r2SCAN on HSE06 geometries run on monoclinic HfO₂, barium-for-hafnium substitution complexed with the oxygen vacancy, charge -1, spin 1/2, on the O site with 3 Hf at a mean 2.08 Å, about C1 symmetry, nucleus: Hf with 6 O at 2.07 to 2.19 Å, with the most spin (remark: hardly checked against measurements for such a metal; the orbital term is left out, and may be large; the isotropic part lacks core polarization) finished: isotropic ¹⁷⁷Hf hyperfine coupling a = 239 MHz, axial ¹⁷⁷Hf hyperfine coupling b (A∥ = a + 2b) = 14.5 MHz